First-principles data

Q: What does DD-r2SCAN give for interstitial Pt in wurtzite GaN [P63mc] (net spin 1 μB at charge +1 and 0 μB at charge 0) (remark: from an extrapolated curve; such barriers missed their lab check, and real ones can be far lower)?
A: The E_b,p (classical, CC diagram, q = 0 before capture) is 0.51 eV.

Q: What does HSE06 hybrid DFT give for the La-vacancy pair (La_Hf–V_O) in baddeleyite-type HfO2 (3-fold Hf-coordinated O site, mean distance 2.08 Å, total magnetic moment 1 μB for q = +2 and 0 μB for q = +1) (remark: the host also self-traps holes; from an extrapolated curve; such barriers missed their lab check, and real ones can be far lower)?
A: The E_b,p (classical, CC diagram, q = +1 before capture) is 0.22 eV and the Marcus barrier for hole capture in charge state +1 is 0.24 eV.

Task: estimate the HISS result for the Li-vacancy pair (Li_Zn–V_O) in InGaZnO4 [P2/m] (cation-ordered structure, O site coordinated by 3 In + 1 Zn, average distance 2.12 Å, total magnetic moment 0 μB for q = +1 and 1 μB for q = 0, metastable configuration for q = +1) (remark: one charge is never the lowest (negative U); such barriers missed their lab check, and real ones can be far lower).
Answer: classical electron capture barrier at charge +1 from the configuration coordinate diagram 0.09 eV and E_b,p (classical, CC diagram, q = 0 before capture) 1.51 eV

Task: estimate the HSE06 hybrid DFT result for a vacancy of Si next to interstitial F in diamond cubic Si [Fd-3m] (net spin 1 μB at charge 0 and 2 μB at charge -1) (remark: the spin is unsure; the carrier changes its orbital on the way; from an extrapolated curve; such barriers missed their lab check, and real ones can be far lower).
Answer: E_b,p (classical, CC diagram, q = -1 before capture) 1.20 eV

Task: estimate the HSE06 hybrid DFT result for a Ni dopant on a Ga site in beta-Ga2O3 [C2/m] (6-fold O-coordinated Ga site, mean distance 2.00 Å, total magnetic moment 1 μB for q = 0 and 2 μB for q = -1) (remark: a lower electronic state was found; the host also self-traps holes; from an extrapolated curve; such barriers missed their lab check, and real ones can be far lower).
Answer: E_b,p (classical, CC diagram, q = -1 before capture) 0.12 eV

Task: estimate the HISS result for a nitrogen–silicon divacancy (V_N–V_Si) in beta-Si3N4 (3-fold Si-coordinated N site, mean distance 1.73 Å, total magnetic moment 3 μB for q = +2 and 2 μB for q = +1) (remark: the same atoms are lower as another defect; the spin is unsure; a real capture probably passes through an excited state; such barriers missed their lab check, and real ones can be far lower).
Answer: E_b,p (classical, CC diagram, q = +1 before capture) 0.00 eV and Marcus barrier for hole capture in charge state +1 0.00 eV

Task: estimate the DD-r2SCAN result for a Mn dopant on a Si site in zincblende Si0.5Ge0.5 (ordered alloy, total magnetic moment 2 μB for q = +1 and 3 μB for q = 0) (remark: may be a broken-symmetry spin state; the carrier changes its orbital on the way; from an extrapolated curve; such barriers missed their lab check, and real ones can be far lower).
Answer: E_b,p (classical, CC diagram, q = 0 before capture) 0.00 eV

Task: estimate the r2SCAN meta-GGA result for an As dopant on an O site in quartz (SiO2) [P3221] (spin-polarized, total moment 0 μB at charge state +1 and 1 μB at charge state 0) (remark: the spin is unsure; a lower state was found; such barriers missed their lab check, and real ones can be far lower).
Answer: E_b,p (classical, CC diagram, q = 0 before capture) 0.22 eV and Marcus barrier for hole capture in charge state 0 0.11 eV

Q: What does r2SCAN meta-GGA give for an interstitial Au atom in α-Al2O3 (spin-polarized, total moment 1 μB at charge state 0 and 0 μB at charge state -1) (remark: one charge is never the lowest (negative U); such barriers missed their lab check, and real ones can be far lower)?
A: The classical electron capture barrier at charge 0 from the configuration coordinate diagram is 0.55 eV, the ΔE_b for e⁻ capture (Marcus), initial charge state 0 is 0.19 eV and the Marcus barrier for hole capture in charge state -1 is 1.63 eV.

Q: What does HSE06 hybrid DFT give for a Ni dopant on a Si site in 4H-SiC [P63mc] (Si(h) site, total magnetization 2 μ_B (q = 0) and 3 μ_B (q = -1)) (remark: from an extrapolated curve; such barriers missed their lab check, and real ones can be far lower)?
A: The E_b,p (classical, CC diagram, q = -1 before capture) is 0.35 eV.

Q: What does HISS give for Cu on a lattice site in diamond-cubic Ge (spin-polarized, total moment 2 μB at charge state -1 and 1 μB at charge state -2) (remark: the spin is unsure; from an extrapolated curve; such barriers missed their lab check, and real ones can be far lower)?
A: The classical electron capture barrier at charge -1 from the configuration coordinate diagram is 0.60 eV.

Q: What does DD-r2SCAN give for a Ni dopant on an In site in bixbyite In2O3 (6-fold O-coordinated In site, mean distance 2.18 Å, total magnetic moment 1 μB for q = 0 and 2 μB for q = -1) (remark: such barriers missed their lab check, and real ones can be far lower)?
A: The classical electron capture barrier at charge 0 from the configuration coordinate diagram is 0.10 eV and the ΔE_b for e⁻ capture (Marcus), initial charge state 0 is 0.19 eV.

Task: estimate the HSE06 hybrid DFT result for the vacancy in cubic diamond (C) (spin-polarized, total moment 0 μB at charge state +2 and 1 μB at charge state +1) (remark: such barriers missed their lab check, and real ones can be far lower).
Answer: E_b,p (classical, CC diagram, q = +1 before capture) 0.04 eV and Marcus barrier for hole capture in charge state +1 0.04 eV

Task: estimate the r2SCAN meta-GGA result for a Te dopant on an O site in baddeleyite (ZrO2) (3-fold Zr-coordinated O site, mean distance 2.09 Å, total magnetic moment 0 μB for q = +8 and 1 μB for q = +7) (remark: it has rearranged away from the named sites; one charge is never the lowest (negative U); an unsure charge correction; one vibration describes it poorly; such barriers missed their lab check, and real ones can be far lower).
Answer: classical electron capture barrier at charge +8 from the configuration coordinate diagram 0.98 eV and ΔE_b for e⁻ capture (Marcus), initial charge state +8 0.22 eV

Q: What does HSE06 hybrid DFT give for a missing In atom in cubic InP [F-43m] (spin magnetic moments of 1 and 2 μB in charge states 0 and -1, respectively, metastable in charge state 0) (remark: the same atoms are lower as another defect; may be a broken-symmetry spin state; the spin is unsure; from an extrapolated curve; such barriers missed their lab check, and real ones can be far lower)?
A: The E_b,p (classical, CC diagram, q = -1 before capture) is 0.01 eV and the Marcus barrier for hole capture in charge state -1 is 0.00 eV.